OH-terminated amorphous SiO2 (4.1 OH nm⁻²), butylsilane adsorbed, cell footprint 1.45 nm² / transition-state theory on HSE06-D3(BJ)//r²SCAN+rVV10 (remark: not checked against measurements; one patch of a glass that a learned potential made; the slab has a lower form) / Arrhenius activation energy Ea,des for desorption of the intact molecule, T = 250 °C: 0.72 eV / 150 °C rate constant for desorption as the intact molecule, as log10(k/s⁻¹): 8.7 / 250 °C rate constant for desorption as the intact molecule, as log10(k/s⁻¹): 10.4 / 350 °C rate constant for desorption as the intact molecule, as log10(k/s⁻¹): 11.5 / 450 °C rate constant for desorption as the intact molecule, as log10(k/s⁻¹): 12.2
NH2/NH-terminated amorphous Si3N4 (4.3 NH2/nm², 4.3 NH/nm²), HfCl4 adsorbed on a full inhibitor layer of benzotriazole (bound by benzotriazole + NH2* → C6H4N3* + NH3; 3.4 per nm²), less one molecule per cell,, cell footprint 1.16 nm² / transition-state theory on HSE06-D3(BJ)//r²SCAN+rVV10 (remark: not checked against measurements; one patch of a glass that a learned potential made; the slab has a lower form; with estimated vibrations) / Arrhenius activation energy Ea,des for desorption of the intact molecule, T = 250 °C: 1.55 eV / 150 °C rate constant for desorption as the intact molecule, as log10(k/s⁻¹): 0.3 / 250 °C rate constant for desorption as the intact molecule, as log10(k/s⁻¹): 3.9 / 350 °C rate constant for desorption as the intact molecule, as log10(k/s⁻¹): 6.3